Computed values

La3Rh4Ga2Si2 (Immm, #71) was studied in DFT (r2SCAN), where its elastic tensor component C44 equals 40.0 GPa, its elastic tensor component C55 equals 38.9 GPa and its elastic tensor component C66 equals 56.1 GPa. Within DFT (r2SCAN), MgSc2HfO6 (R3) is found to have a K/G of 2.06, a longitudinal speed of sound of 7.20 km s⁻¹, a transverse speed of sound of 3.91 km s⁻¹, a mean acoustic wave velocity of 4.36 km s⁻¹, a Debye temp. of 574 K and a minimum lattice contribution to the thermal conductivity of 1.6 W/(m K). AgAl3 (P-1, #2) was studied in DFT (r2SCAN), where its imaginary part of the interband dielectric function at 0.5 eV equals 178, its imaginary part of the interband dielectric function at 0.75 eV equals 91, its imaginary part of the interband dielectric function at 1 eV equals 53, its imaginary part of the interband dielectric function at 1.25 eV equals 36, its imaginary part of the interband dielectric function at 1.5 eV equals 27 and its imaginary part of the interband dielectric function at 2 eV equals 23. V3CoRu2 (P4/mmm, #123) was studied in DFT (r2SCAN), where its mean Bader basin volume V_Bader of V equals 9.6 Å^3, its mean Bader basin volume V_Bader of Co equals 13.6 Å^3 and its mean Bader basin volume V_Bader of Ru equals 17.6 Å^3. Within DFT (r2SCAN), CaCo2Ga5 (Immm, #71) is found to have a DOS at the Fermi level of 0.57 per eV per atom. FeCo6Ge3 (P21/m, #11) was studied in DFT (r2SCAN), where its shortest Co–Ge bond length equals 2.39 Å, its nearest-neighbour spacing d(Co–Co) equals 2.45 Å and its shortest Fe–Co bond length equals 2.45 Å. Within DFT (r2SCAN), UNiSb2 (P4/nmm) is found to have a Fermi-level DOS including spin-orbit effects of 0.71 per eV per atom. BaMg2Ru2O7 (I4/mmm, #139) was studied in DFT (r2SCAN), where its free-carrier plasma frequency equals 2.94 eV, its rms Fermi velocity ⟨v_F²⟩^(1/2) equals 4.98 ×10⁵ m/s, its ρ0λ product equals 28.9 ×10⁻¹⁶ Ω m², its min. plasma freq. equals 0.05 eV, its maximum Drude plasma frequency equals 3.60 eV and its product of resistivity and electron mean free path along the most favourable axis equals 19.3 ×10⁻¹⁶ Ω m².